A-type lanthana, vacancy–H defect pair (V(La)–H(i)), charge -2, C1 but nearly Cs symmetry, local vibrational mode: the highest of 3, mainly a stretch of O-H / HSE06 at r2SCAN's lattice / harmonic wavenumber 3795 cm-1
a shorted capacitor of polar (Pca21) Hf0.5Zr0.5O2 (001) between Si-ended CoSi2(001) electrodes, 8 cation planes thick, ordered alloy, fluorite-type CoSi2 strained to fit the film, abrupt single-domain model, polarization counted from cubic fluorite / RPBE on r2SCAN+rVV10 geometries (remark: not checked against measurements; the electrode is strained by up to 5.1%) / out-of-plane electric field in the film (negative if it opposes the polarization) -0.1 MV/cm
Ru2Al3 in I4/mmm, No. 139, vacancy-mediated Zn diffusion, on Al's site, paired with a vacancy of Al / r2SCAN meta-GGA (remark: this method missed its lab check; an upper bound) / activation energy of diffusion at a fixed vacancy concentration 0.91 eV
β-Si3N4(0001) with 6.0 NH2/nm² and 6.0 NH/nm², band of the antisymmetric deformation of CH3 bonded to C (4 modes per cell) at the reacting site after the step Ru(dmbd)(CO)3 → Ru(dmbd)(CO)2* + CO (dmbd = 2,3-dimethylbutadiene), 1.5 nm² cell / r2SCAN+rVV10 (remark: not checked against measurements; the product may have lower forms) / infrared intensity (per cell, field normal to the surface) 7.8 km/mol
the gas-phase dissociative ionization e⁻ + ScCp2H → ScCpH + Cp⁺ + 2 e⁻ / r2SCAN-D4//ωB97X-D3(BJ) (remark: not checked against measurements) / thermochemical threshold energy at 0 K 12.58 eV
amorphous indium-gallium oxide (2:1 In:Ga), O atom (bonded to 3 In and 1 Ga; 3.49 Å from the defect) at interstitial H (charge -1; as a hydroxyl; nearest metals Ga at 2.4 Å, In at 2.5 Å, In at 2.7 Å, In at 2.7 Å and In at 2.8 Å) / HSE06 on r2SCAN geometries (remark: such values missed their lab check; a learned potential made the glass; metals trap two of the electrons, and in HSE06 such forms are almost never as stable as charge +1; the sign means little, as η is near 1) / quadrupole coupling C_Q of ¹⁷O 1.60 MHz
first-formed intermediate en route to Si-N bond rupture when H3PO4 attacks SiF3-NHSiH3 (a cluster representing silicon nitride) in water, 4 further explicit waters, etchant at 1 mol/L, associative path; at this point: adduct / ωB97M-V/SMD//B3LYP-D4 / Si-N Wiberg bond order (bond to the leaving group) 0.81 / intrinsic atomic orbital charge on the central Si 1.97 e / intrinsic atomic orbital charge on the leaving N -1.20 e / Si-O Wiberg bond order (new bond) 0.46
a Ge dangling bond (backed by three Ge) near the interface of HfO2 on Ge(001), 0.7 Å into the Ge from interface 2, the lower (001) face of Ge against HfO2, total charge 0, reaction: Ge-H + H2O → Ge-OH + H2 / RPBE + transition-state theory with a kT/h prefactor (remark: one path at one site in one model; may include a change elsewhere in the stack; not checked against measurements) / log10 of the zero-point-corrected forward rate per second (at 125 °C) 1.5 / log10 of the zero-point-corrected forward rate per second (at 400 °C) 6.4 / log10 of the zero-point-corrected reverse rate per second (at 125 °C) -9.7 / log10 of the zero-point-corrected reverse rate per second (at 400 °C) -0.2
SiO2 (amorphous, OH surface density 4.1/nm²), etch step (*O)2SiF2 + ClF3(g) → (*O)SiF3 + *OClF2 (ClF3 breaking the Si-O back bond; once the site has reacted with 1 HF), at the Si that starts bonded to F at 1.57, F at 1.58, O at 1.60 and O at 1.61 Å, whose 1.61 Å bond breaks, 1.45 nm² cell / transition-state theory on HSE06-D3(BJ)//r2SCAN+rVV10 (remark: r2SCAN+rVV10 missed its lab check on barriers; a higher saddle may lie on the way; a lower path may exist; one patch of a glass that a learned potential made; one site of one small amorphous model; the surface is metastable, as it has a lower form) / log10 of the rate of crossing the barrier in s⁻¹ (from the gas at 1 Torr, per free site, 25 °C) -3.7 / log10 of the rate of crossing the barrier in s⁻¹ (from the gas at 1 Torr, per free site, 250 °C) -2.0 / log10 of the rate of crossing the barrier in s⁻¹ (from the gas at 1 Torr, per free site, 600 °C) -0.9 / log10 of the rate constant of crossing the barrier in s⁻¹ (from the adsorbed state, 25 °C) 0.8 / log10 of the rate constant of crossing the barrier in s⁻¹ (from the adsorbed state, 250 °C) 5.5 / log10 of the rate constant of crossing the barrier in s⁻¹ (from the adsorbed state, 600 °C) 8.0
clean AlN(10-10), C atom (in C4F3; bonded to F and 2 C) of reacted hexafluorobutadiene (split into 3 × F (on Al) and C4F3 (on Al and N)), coverage 1.08 per nm² / r2SCAN ΔSCF on r2SCAN+rVV10 geometries (remark: not checked against measurements; other products may be lower) / core-level C 1s binding-energy shift (relative to C bonded to 2 C and F in gaseous C4F6) -2.95 eV / initial-state part of the C 1s shift (relative to C bonded to 2 C and F in gaseous C4F6) -1.08 eV / final-state (screening) part of the C 1s shift (relative to C bonded to 2 C and F in gaseous C4F6) -1.87 eV
bare rhodium (111) substrate, band of the skeletal bend at Mo bonded to five F and three Rh (mixed with the Mo-F stretch of F bonded to Mo and Rh; the higher in wavenumber of 2 such; one mode per cell) at the reacting site after the step MoF6 → MoF5* + F*, 1.0 nm² cell / rev-vdW-DF2 (remark: not checked against measurements; the product may have lower forms) / infrared intensity (per cell, field normal to the surface) 3.5 km/mol
the reaction NiCl2* → NiCl* + Cl* on Ni/Si-terminated NiSi(111) precovered with 5.2 CH3 per nm², 1.16 nm² cell / r2SCAN+rVV10//rev-vdW-DF2 (remark: the same calculation in rev-vdW-DF2 missed its lab check on clean surfaces' barriers; the barrier may be too high, as the path starts above the reactants' lowest state; the layer rearranges into a higher form than its reference, and a lower one may exist) / reverse activation barrier from the separately adsorbed products 0.94 eV / energy of the transition state relative to the gas-phase reactant -2.23 eV / energy of the transition state less that on the clean surface, both relative to the gas 1.57 eV